{"compound": "initially bare anatase TiO2(101), after replacing 2.6 O per nm² by S", "system": "1.16 nm² slab cell", "method": "r²SCAN+rVV10", "vacuum level offset between the modified and unmodified surfaces (modified minus unmodified), referenced to the bulk-like region of the slab [eV]": 0.44}
{"compound": "one added water molecule (whole or as two hydroxyls) in amorphous InGaZnO4 of low density (5.24 g/cm³)", "system": "Fermi level at the conduction band minimum, against water vapour", "method": "r²SCAN", "remark": "a learned potential made the glass; not checked against measurements, and a related check on crystals missed; without dispersion", "standard deviation over sites beside voids of the formation energy (charge 0, as two hydroxyls) [eV]": 0.19, "standard deviation over sites beside voids of the formation energy (charge 0, as a whole molecule) [eV]": 0.23}
{"compound": "β-Si3N4", "space_group": "P63/m", "system": "Cr on Si's site, net spin 3 μB at charge -1 and 4 μB at charge -2", "method": "r²SCAN", "remark": "such values missed their lab check", "luminescence band width at 0 K for capture of a hole by the defect with charge -2 [eV]": 0.55}
{"compound": "*CH₂C(O)CHC(CH₂)O → *CH₂C(O)CHC(CH)O + *H on Rh(111) predosed with iodine to 3.0 atoms nm⁻²", "system": "slab cell with a surface area of 1.01 nm²", "method": "harmonic transition-state theory on r²SCAN+rVV10//rev-vdW-DF2", "remark": "the same calculation in rev-vdW-DF2 missed its lab check on clean surfaces' barriers; the slab's lower magnetic state isn't used", "log10 k_fwd (s⁻¹) at 200 °C": 2.4, "log10 k_fwd (s⁻¹) at 300 °C": 4.4, "log10 k_fwd (s⁻¹) at 400 °C": 5.8, "log10 kb (s⁻¹ per site, unit coverages) at 300 °C": 6.8}
{"compound": "free-standing porous h-BN monolayer (one six-atom ring missing, 6 edge atoms capped with one H each) interacting with a single HCl molecule", "system": "saddle-point configuration for penetration", "method": "r²SCAN+rVV10", "Cl-H bond length in the molecule [Å]": 1.288, "aperture widening (avg. in-plane shift of nearest atoms away from guest) [Å]": 0.18, "largest sheet-atom displacement [Å]": 1.53, "energy penalty for distortion of the host sheet [eV]": 1.18, "net spin magnetic moment μs [μB]": 0.00}
{"compound": "an adlayer of Cp on Co/Si-terminated CoSi(100)", "system": "1.56 nm² cell", "method": "r²SCAN+rVV10//rev-vdW-DF2", "remark": "not checked against measurements; lies above a mixture of thinner and denser layers in rev-vdW-DF2; the slab's lower magnetic state isn't used", "adsorbate formation energy averaged over the layer, 3.2 nm⁻², with chemical potentials set by CH₄(g) and H₂(g) [eV]": 5.83}
{"compound": "substitutional Cl on Al sites at the Σ3 (112)[1-10] STGB in CsCl-structured RuAl", "system": "GB solute coverage = 1.15 atoms nm⁻²", "method": "r²SCAN", "d_min(Cl-Ru) [Å]": 2.32, "d_min(Cl-Al) [Å]": 2.81, "net atomic charge of the Cl solute from Bader analysis [e]": -0.57, "segregation-induced normal expansion of the grain boundary, relative to the undecorated boundary [Å]": 0.02}
{"compound": "gas-phase reaction AlF3(NH3) → AlF3 + NH3", "method": "a collision-limit estimate on PBE0-D3(BJ)", "remark": "not checked against measurements", "log₁₀ of the upper-bound high-pressure-limit rate coefficient in s⁻¹ at 200 °C": -1.3, "log₁₀ of the upper-bound high-pressure-limit rate coefficient in s⁻¹ at 300 °C": 1.9, "log₁₀ of the upper-bound high-pressure-limit rate coefficient in s⁻¹ at 400 °C": 4.1}